## a free-standing (110) film of 6 cation layers cut from rutile (P42/mnm) TiO2, 2×1 cell, bare, doped with 1 Al for Ti and 1 interstitial H per 38 Å² cell, dopants in the second cation layer
r2SCAN+rVV10 results
remark: not checked against measurements
solution energy (taking up corundum and H2O and giving off rutile TiO2): -0.189 eV per Al
vacuum-level step change ΔΔE_vac (doped minus undoped, dopant side minus opposite side): 0.09 eV